adsorbed SiH2CH3 on Si-terminated CoSi2(111) carrying 5.4 pre-adsorbed Co per nm², A = 1.12 nm² by RPBE//rev-vdW-DF2 (remark: the same calculation in rev-vdW-DF2 missed its lab check on clean surfaces) => formation energy E_f with respect to gaseous CH4, SiH4 and H2 -1.15 eV, ΔΔE_ads vs. clean surface (positive = weaker binding) -1.16 eV
Ru(cymene) adsorbed on Ru(10-15) precovered with 8.9 O per nm², 1.69 nm² cell, cymene: p-cymene by RPBE//rev-vdW-DF2 (remark: the same calculation in rev-vdW-DF2 missed its lab check on clean surfaces; the layer has a lower arrangement that the search missed; the search may have missed a lower arrangement of the layer) => formation energy referenced to solid Ru and gas-phase CH4 and H2 9.64 eV
NH2NH adsorbed on Mo(321) precovered with 1.2 PhEt per nm², 1.67 nm² cell, PhEt: ethylbenzene by rev-vdW-DF2 (remark: this method missed its lab check on clean surfaces) => E_f (vs. NH3(g), H2(g)) -0.25 eV
copper interstitial close to the amorphous SiO2/amorphous InGaZnO4 interface, 0.2 Å into the amorphous InGaZnO4 from interface 2, bonded to 4 O at charge +3, bonded to 2 O at charge +1, Fermi level at the VBM of amorphous InGaZnO4, against fcc Cu by r2SCAN (remark: one site in one model; not checked against measurements) => formation energy, charge state +1 -0.83 eV
surface-bound AlClF on aluminum-terminated Ni2Al3(10-11) by optB88-vdW//rev-vdW-DF2 (remark: the same calculation in rev-vdW-DF2 missed its lab check) => formation energy referenced to solid Al and gas-phase HCl, HF and H2 -3.91 eV
COOH* on Rh(111) at an acac precoverage of 1.3 nm⁻², 1.57 nm² cell, acac: acetylacetonate by RPBE//rev-vdW-DF2 (remark: the same calculation in rev-vdW-DF2 missed its lab check on clean surfaces) => formation energy E_f with respect to gaseous H2O, CH4 and H2 1.90 eV
O interstitial in amorphous Ga-Zn-O (Ga:Zn = 2:1), at a site where it rests at charge 0 as a peroxide ion, with O bonded to Ga at 1.90 Å, and O bonded to Zn at 2.05 Å, Zn at 2.08 Å, Ga at 2.19 Å, Fermi level at the conduction band minimum, against ½O2 by HSE06 (remark: a learned potential made the glass; not checked against measurements, and a related check on crystals missed; one site in one model) => formation energy of the defect in the 0 charge state 0.86 eV
interstitial Cl in amorphous In-Ga-Zn oxide (In:Ga:Zn = 1:2:1), at a site where it rests at charge -1 as a chloride ion, with Cl bonded to Zn at 2.27 Å, Zn at 2.57 Å, Fermi level at the conduction band minimum, against ½Cl2 by DD-PBE0 (remark: a learned potential made the glass; not checked against measurements; one site in one model) => formation energy of the defect in the -1 charge state -1.14 eV
near-interface Si_Al in an a-Al2O3/a-InGaZn4O7 stack, 0.5 Å into the amorphous Al2O3 from interface 1, at a site bonded to 5 O, Fermi level at the VBM of amorphous InGaZn4O7, against Si and fcc Al by HISS (remark: one site in one model; a hybrid's energy for a metal is a doubtful reference; not checked against measurements) => formation energy, charge state +1 -1.98 eV
near-interface Zn_Hf in an a-HfO2/a-InGa3Zn2O8 stack, 1.0 Å into amorphous HfO2 from interface 1, site bonded to 5 O, EF at the VBM of amorphous InGa3Zn2O8, vs hcp Zn and hcp Hf by r2SCAN (remark: one site in one model; not checked against measurements) => formation energy, charge state 0 8.69 eV, formation energy, charge state -1 10.09 eV
single F-for-O substitution in amorphous-phase In2O3, O site initially coordinated by four In (2.12, 2.12, 2.18, 2.25 Å), Fermi level at the CBM, chemical potentials from ½F2 and ½O2 by HSE06 (relaxed in HSE06) (remark: a learned potential made the glass; not checked against measurements; one site in one model) => formation energy of the defect in the +1 charge state -1.44 eV
near-interface Zn_Hf in an a-HfO2/a-In3GaZn2O8 stack, 2.0 Å into amorphous HfO2 from interface 1, site bonded to 8 O, EF at the VBM of amorphous In3GaZn2O8, vs hcp Zn and hcp Hf by r2SCAN (remark: one site in one model; not converged with the cell's size; not checked against measurements) => formation energy, charge state +2 8.34 eV
hydrogen interstitial near the interface between orthorhombic Hf0.5Zr0.5O2(100) and amorphous Al2O3, 1.4 Å into the orthorhombic Hf0.5Zr0.5O2 from interface 1, bonded to 1 O + 1 Zr at charge +1, bonded to 2 Hf + 1 Zr at charge -2, Fermi level at the VBM of orthorhombic Hf0.5Zr0.5O2, against H2 molecules by HISS (remark: one site in one model; not checked against measurements) => formation energy, charge state +1 -3.60 eV, formation energy, charge state -1 5.77 eV, formation energy, charge state -2 12.46 eV
O_i near the interfaces of the Hf0.5Zr0.5O2/SiO2/Si(001) stack, 3.2 Å into the amorphous Hf0.5Zr0.5O2 from interface 3, the second interface of SiO2 with Hf0.5Zr0.5O2, bonded to 1 Hf + 2 Zr at charge -2, Fermi level at the VBM of Si, against O2 molecules by r2SCAN (remark: one site in one model; not converged with the cell's size; not checked against measurements) => formation energy, charge state -2 -3.48 eV
AlH3I adsorbed on Al-terminated D023-ZrAl3(110) by RPBE//rev-vdW-DF2 (remark: the same calculation in rev-vdW-DF2 missed its lab check) => formation energy referenced to solid Al and gas-phase HI and H2 -1.80 eV
interstitial H near the HfO2–InAs(001) interface (In-terminated InAs), 1.3 Å into the InAs from interface 1, the upper cation-terminated (001) face of InAs against HfO2, bonded to 1 O at charge +1, bonded to 1 O at charge -1, Fermi level at the VBM of InAs, against H2 molecules by HISS (remark: one site in one model; its depth differs with its charge; not checked against measurements) => formation energy, charge state +1 -1.45 eV
CH3O adsorbed on the Al/Ru termination of RuAl(110) by optB88-vdW//rev-vdW-DF2 (remark: the same calculation in rev-vdW-DF2 missed its lab check) => formation energy E_f with respect to gaseous CH4, H2O and H2 0.04 eV
interstitial N2 in amorphous In-Zn-O (In:Zn = 1:5), for EF at the CB minimum and a reservoir of N2 gas, at the edge of a void where it settles at charge 0 as undissociated N2, one N having zero metal coordination and its partner attached to Zn at 2.23 Å by HSE06 (remark: a learned potential made the glass; not checked against measurements; without dispersion; one site in one model; includes a lasting rearrangement of the glass) => formation energy of the defect in the 0 charge state 1.21 eV
SiH3 adsorbed on Ni-terminated δ-Ni2Si(100) (axes b < a < c) precovered with 5.7 Cl per nm², 1.05 nm² cell by RPBE//rev-vdW-DF2 (remark: the same calculation in rev-vdW-DF2 missed its lab check on clean surfaces) => E_f (vs. SiH4(g), H2(g)) -0.57 eV, ΔΔE_ads vs. clean surface (positive = weaker binding) 0.73 eV
an In vacancy near the interface of Al2O3 on As-terminated In0.5Ga0.5As(001), 2.3 Å into the In0.5Ga0.5As from interface 2, the lower As-terminated (001) face of In0.5Ga0.5As against Al2O3, at a site bonded to 4 As, Fermi level at the VBM of In0.5Ga0.5As, against tetragonal In by HISS (remark: one site in one model; the defect moves or rebonds away from this site; a hybrid's energy for a metal is a doubtful reference; not checked against measurements) => formation energy, charge state +1 1.80 eV, formation energy, charge state 0 2.85 eV, formation energy, charge state -1 3.93 eV
CH3C(CH)CH2 on η2-CuAl(001), Al/Cu termination, axes chosen so that b < c < a by RPBE//rev-vdW-DF2 (remark: the same calculation in rev-vdW-DF2 missed its lab check) => E_f (vs. CH4(g), H2(g)) 4.13 eV
hydrogen interstitial close to the amorphous Al2O3/amorphous Si3N4 interface, z = 4.6 Å into a-Al2O3 (z = 0 at interface 1), nearest bonded atoms 1 O at q = +1 and 1 Al at q = -1, εF = ε_VBM of a-Si3N4, μ set by molecular H2 by HISS (remark: one site in one model; the H stays a proton, with its electrons on the stack's own atoms; not checked against measurements) => formation energy, charge state 0 1.82 eV
interstitial H near the interface of amorphous Al2O3 on monolayer WSe2, 0.4 Å into the monolayer WSe2 from interface 2, bonded to 1 O at charge +1, bonded to 1 Al at charge -1, Fermi level at the VBM of monolayer WSe2, against H2 molecules by HSE06+D3(BJ) (remark: one site in one model; a charge may be bound only by the small cell; not checked against measurements) => formation energy, charge state 0 1.85 eV
N vacancy near the pseudomorphic Al0.5Ga0.5N/GaN(0001) interface, 3.6 Å into the GaN from interface 2, the N face, (000-1), of GaN against Al0.5Ga0.5N, at a site bonded to 4 Ga, Fermi level at the VBM of GaN, against N2 molecules by HSE06 (remark: one site in one model; not checked against measurements) => formation energy, charge state +3 0.11 eV, formation energy, charge state +2 0.66 eV, formation energy, charge state +1 1.09 eV, formation energy, charge state 0 4.19 eV, formation energy, charge state -1 7.36 eV